Calculated properties

orthorhombic Nb₃LiO₈ in Cmcm, No. 63, Ni-for-Li substitution (Ni(Li)) | hybrid DFT (HSE06) (remark: further charges may be stable) | charge-state transition level (3+/2+) referenced to the VBM 0.52 eV | charge-state transition level (3+/2+) under the CBM 3.62 eV | charge-state transition level (2+/+) referenced to the VBM 0.54 eV | charge-state transition level (2+/+) under the CBM 3.61 eV | charge-state transition level (+/0) referenced to the VBM 3.63 eV | charge-state transition level (+/0) under the CBM 0.52 eV
hexagonal GaS, P-for-S substitution (P(S)) | DD-RSH-CAM | charge-state transition level (0/-) referenced to the VBM 0.84 eV | charge-state transition level (0/-) under the CBM 1.94 eV
β-SrCN₂ in R3̄m, No. 166, P-for-N substitution (P(N)) | r2SCAN with HSE06 band edges | charge-state transition level (+/0) referenced to the VBM 1.04 eV | charge-state transition level (+/0) under the CBM 3.34 eV
tetragonal Ga₂CuAgSe₄ in I4̄, No. 82, Ag-site vacancy (V(Ag)) | hybrid DFT (HSE06) | charge-state transition level (0/-) referenced to the VBM 0.05 eV | charge-state transition level (0/-) under the CBM 1.26 eV
pyrochlore Y₂Ge₂O₇, Al-for-Ge substitution (Al(Ge)) | r2SCAN with HSE06 band edges (remark: further charges may be stable) | charge-state transition level (0/-) referenced to the VBM 0.98 eV | charge-state transition level (0/-) under the CBM 4.21 eV
4H-SiC, Li-for-C substitution (Li(C)), Wyckoff position 2a (0, 0, 0.19) | DD-RSH-CAM (remark: further charges may be stable) | charge-state transition level (0/-) referenced to the VBM 2.37 eV | charge-state transition level (0/-) under the CBM 0.99 eV
YZnPO in R-3m, Mg on Y's site | r2SCAN with HSE06 band edges | charge-state transition level (0/-) referenced to the VBM 0.02 eV | charge-state transition level (0/-) under the CBM 2.02 eV
monoclinic Hg₂Ge₂AsP₃ in C2, No. 5, O-for-P substitution (O(P)), Wyckoff position 4c at (0.25, 0.24, 0.28) | r2SCAN with HSE06 band edges | charge-state transition level (+/0) referenced to the VBM 0.49 eV | charge-state transition level (+/0) under the CBM 0.00 eV
trigonal Ba₂BO₃Br in P3̄m1, No. 164, Br on the O site (Br(O)) | DD-RSH-CAM | charge-state transition level (+/0) referenced to the VBM 4.56 eV | charge-state transition level (+/0) under the CBM 2.32 eV | charge-state transition level (0/-) referenced to the VBM 5.04 eV | charge-state transition level (0/-) under the CBM 1.84 eV
Sr2MgTeO6 in C2/m, Sr vacancy | r2SCAN with HSE06 band edges | charge-state transition level (-/2-) referenced to the VBM 1.34 eV | charge-state transition level (-/2-) under the CBM 3.24 eV
greenockite (CdS), Y-for-Cd substitution (Y(Cd)) | DD-RSH-CAM (remark: further charges may be stable) | charge-state transition level (+/0) referenced to the VBM 2.79 eV | charge-state transition level (+/0) under the CBM 0.03 eV
β-PtO₂, interstitial Cu atom (Cuᵢ) | r2SCAN with HSE06 band edges | charge-state transition level (2+/+) referenced to the VBM 1.05 eV | charge-state transition level (2+/+) under the CBM 0.99 eV | charge-state transition level (+/0) referenced to the VBM 1.89 eV | charge-state transition level (+/0) under the CBM 0.15 eV
Ca5ZnO6 in C2/m, interstitial Ca | hybrid DFT (HSE06) (remark: further charges may be stable) | charge-state transition level (2+/+) referenced to the VBM 4.46 eV | charge-state transition level (2+/+) under the CBM 0.69 eV
monoclinic ordered Hf₀.₅Zr₀.₅O₂ in Pc, No. 7, oxygen–hafnium divacancy (V(O)–V(Hf)), atomically ordered alloy | DFT (r2SCAN) (remark: v_Hf–v_O(-4) may not be converged) | charge-state transition level (3-/4-) referenced to the VBM 4.52 eV
Al7BN8 in Cm, Sn on Al's site, site 4b at 0.34 0.24 0.17 | DD-RSH-CAM | charge-state transition level (+/0) referenced to the VBM 4.42 eV | charge-state transition level (+/0) under the CBM 1.55 eV | charge-state transition level (0/-) referenced to the VBM 4.55 eV | charge-state transition level (0/-) under the CBM 1.41 eV
monoclinic Ti₅BaO₁₁ in P2₁/c, No. 14, K-for-Ba substitution (K(Ba)) | DD-RSH-CAM | charge-state transition level (3+/2+) referenced to the VBM 1.78 eV | charge-state transition level (3+/2+) under the CBM 3.75 eV
Y4Al2O9 in P21/c, interstitial Al | hybrid DFT (HSE06) | charge-state transition level (3+/+) referenced to the VBM 4.23 eV | charge-state transition level (3+/+) under the CBM 1.81 eV
rutile GeO2 in P42/mnm, Al on Ge's site | hybrid DFT (HSE06) | charge-state transition level (0/-) referenced to the VBM 0.24 eV | charge-state transition level (0/-) under the CBM 3.50 eV
body-centered tetragonal NbO₂ in I4₁/a, No. 88, C-for-O substitution (C(O)), site (0.01, 0.37, 0.99), multiplicity 16, Wyckoff letter f | r2SCAN with HSE06 band edges (remark: further charges may be stable; The perfect crystal gains by a distortion that a defect or a carrier set off in another calculation, so it is probably unstable at 0 K, and these numbers are for the undistorted form) | charge-state transition level (0/-) referenced to the VBM 0.97 eV | charge-state transition level (0/-) under the CBM 0.53 eV | charge-state transition level (-/2-) referenced to the VBM 1.05 eV | charge-state transition level (-/2-) under the CBM 0.45 eV
cubic PoO₂ in Fm3̄m, No. 225, F-for-O substitution (F(O)) | hybrid DFT (HSE06) | charge-state transition level (+/0) referenced to the VBM 2.58 eV | charge-state transition level (+/0) under the CBM 0.00 eV
tetragonal ordered Hf₀.₇₅Ti₀.₂₅O₂ in I4̄2m, No. 121, Hf on the Ti site (Hf(Ti)) | DD-RSH-CAM | charge-state transition level (2+/0) referenced to the VBM 1.43 eV | charge-state transition level (2+/0) under the CBM 4.85 eV
zinc-blende InP in F4̄3m, No. 216, Zn–N complex (Zn(In)–N(P)) | hybrid DFT (HSE06) (remark: at or just beyond a band edge in HSE06) | charge-state transition level (0/-) referenced to the VBM -0.08 eV | charge-state transition level (0/-) under the CBM 1.43 eV
As2Se3 in P-1, Mg on As's site, site 2i at 0.06 0.13 0.16 | hybrid DFT (HSE06) | charge-state transition level (+/-) referenced to the VBM 0.60 eV | charge-state transition level (+/-) under the CBM 1.30 eV
PrInO3 in Pnma, N on O's site, site 8d at 0.2 0.56 0.69 | r2SCAN with HSE06 band edges (remark: further charges may be stable; 4f levels left out) | charge-state transition level (3+/2+) referenced to the VBM 0.94 eV | charge-state transition level (3+/2+) under the CBM 3.27 eV | charge-state transition level (2+/0) referenced to the VBM 1.32 eV | charge-state transition level (2+/0) under the CBM 2.89 eV | charge-state transition level (0/-) referenced to the VBM 1.95 eV | charge-state transition level (0/-) under the CBM 2.26 eV